Y2ZnSb4 (space group P-4m2) by r²SCAN+rVV10 -> formation energy -0.8 eV/atom
Cs3GeF7 (space group P4/mbm) by r2SCAN meta-GGA -> electrons per atom (filled shells, F 2p) 5.7, band centre from the valence band top (filled shells, F 2p) -2.78 eV
ScGe (space group No. 62) by r2SCAN meta-GGA -> interband ε2 (0.5 eV) 16, interband ε2 (0.75 eV) 29, interband ε2 (1 eV) 31, interband ε2 (1.25 eV) 16, interband ε2 (1.5 eV) 13, interband ε2 (2 eV) 14
ThSb (space group No. 225) by r²SCAN+rVV10 (remark: metallic, and in good metals electrons carry most of the heat) -> bulk over shear modulus 2.50, longitudinal sound speed 3.81 km/s, transverse sound speed 1.95 km/s, mean sound speed 2.18 km/s, Debye temperature 205 K, minimum lattice thermal conductivity 0.43 W/(m K)
Y2Ag5Al5 (space group No. 47) by r2SCAN meta-GGA -> mean interband ε2 from 800 to 2500 nm 19
SbOBr (space group No. 12) by r²SCAN+rVV10 -> electron density of states mass 0.73 m_e, effective density of conduction states at 300 K 1.6e+19 per cm³, distance to the next conduction band 1.06 eV, hole mass 0.78 m_e, hole density of states mass 1.3 m_e, effective density of valence states at 300 K 3.6e+19 per cm³
Ca2PtZn2 (space group C2/c) by r2SCAN meta-GGA -> field gradient Vzz (Ca) 1.00 ×10²¹ V/m², field gradient's asymmetry (Ca) 0.70, quadrupole coupling size (Ca) 0.982 MHz, highest NQR line (Ca) 0.200 MHz, field gradient Vzz (Zn) 7.61 ×10²¹ V/m², field gradient's asymmetry (Zn) 0.49
IrAu2Zn3 (space group Cmmm) by r2SCAN meta-GGA -> volume 15 Å³/atom
Ba2PtNpO6 (space group No. 12) by r2SCAN meta-GGA -> electron effective mass 2.00 m_e
C12H16N2O4Se (space group No. 5) by r²SCAN+rVV10 -> nearest neighbours (H–N) 1.03 Å, nearest neighbours (C–H) 1.08 Å, nearest neighbours (C–C) 1.39 Å, nearest neighbours (H–O) 1.60 Å, nearest neighbours (O–Se) 1.64 Å
Pd2SI2 (space group No. 141) by r²SCAN+rVV10 -> formation energy -0.3 eV/atom
Li2GeV2SiO10 (space group Pm) by r2SCAN meta-GGA -> nearest neighbours (V–O) 1.60 Å, nearest neighbours (Si–O) 1.62 Å, nearest neighbours (Ge–O) 1.74 Å, nearest neighbours (Li–O) 1.98 Å
TaMnRu2 (space group P4/mmm) by r2SCAN meta-GGA -> electrons per atom (filled shells, Ta 5d) 3.8, band centre from the Fermi level (filled shells, Ta 5d) -3.32 eV, electrons per atom (filled shells, Mn 3d) 5.5, band centre from the Fermi level (filled shells, Mn 3d) -2.83 eV, electrons per atom (filled shells, Ru 4d) 7.4, band centre from the Fermi level (filled shells, Ru 4d) -2.72 eV
NaCdSe (space group P-1) by r²SCAN+rVV10 -> formation energy -0.8 eV/atom
UBr4Cl (space group No. 2) by r²SCAN+rVV10 shifted to the HSE06 gap -> refractive index at long wavelengths 2.01, electronic permittivity 4.05, refractive index at 589 nm 2.12, birefringence at long wavelengths 0.049, birefringence at 589 nm 0.055, onset of direct absorption at 1 per μm 3.06 eV
C11H12N2O2 (space group No. 2) by r²SCAN+rVV10 -> electron mass (at 8° from [110]) 2.5 m_e, electron mass (at 10° from [1−10]) 7.0 m_e
NiVO4 (space group No. 74) by r²SCAN+U -> energy above hull 128 meV/atom, density 4.86 g/cm³
CaAg10Ga2 (space group No. 69) by r2SCAN meta-GGA -> width of hyperbolic range 0.00 eV, mean interband ε2 from 800 to 2500 nm 52
La8AsSe4S3 (space group R-3m) by r²SCAN+rVV10 -> mean Bader basin volume (La) 23.1 Å³, mean Bader basin volume (As) 33.2 Å³, mean Bader basin volume (Se) 33.0 Å³, mean Bader basin volume (S) 28.4 Å³
PdZrSe2 (space group No. 14) by HSE06 hybrid DFT -> calculated band gap 0.7 eV
PaPuMoO6 (space group P-31c) by r²SCAN+U -> formation energy -3.2 eV/atom
Sr6SnGe2 (space group No. 71) by r2SCAN meta-GGA -> states at the Fermi level per eV per atom of its element (Sr 4d) 0.14, states at the Fermi level per eV per atom of its element (Sn 5s) 0.022, states at the Fermi level per eV per atom of its element (Sn 5p) 0.12, states at the Fermi level per eV per atom of its element (Ge 4s) 0.014, states at the Fermi level per eV per atom of its element (Ge 4p) 0.21
NiIr (space group No. 51) by r2SCAN meta-GGA -> states at the Fermi level per eV per atom of its element (Ni 3d) 1.01, states at the Fermi level per eV per atom of its element (Ir 5d) 1.25
LiSn2SbTe4 (space group P2/m) by r²SCAN+rVV10 -> width of hyperbolic range 0.00 eV, mean interband ε2 from 800 to 2500 nm 52